First-principles data

compound  system  functional  remark  shift of the vacuum level by the adsorbate (relative to the adsorbate-free surface) [eV]
silylated SiO2 (α-cristobalite, (101) face) with 2.4 –OSi(CH₃)₃ and 2.4 residual OH per nm²  reacted Cl2 (split into CH3Cl (with CH3 from the slab, with no bond to the surface) and Cl (on Si)), adsorbate coverage of 0.61 per nm²  r2SCAN on r2SCAN+rVV10 geometries  one of several forms of this termination; other products may be lower  0.21
monoclinic HfO2(-111) hydroxylated to 2.3 bridged and 2.3 terminal OH groups/nm²  intact adsorbed Cl2, adsorbate coverage of 0.76 per nm²  r2SCAN on r2SCAN+rVV10 geometries  -  0.18
amorphous Al2O3 bearing 7.2 OH groups per square nanometer  intact adsorbed CH2F2, adsorbate coverage of 0.90 per nm²  r2SCAN on r2SCAN+rVV10 geometries  one small patch, and a learned potential made the glass; the surface is metastable, as it has a lower form  -0.39
clean Si(100)-p(2×2) with buckled dimers  intact adsorbed SF4, adsorbate coverage of 0.85 per nm²  r2SCAN on r2SCAN+rVV10 geometries  at best metastable, as a reacted form is lower  0.66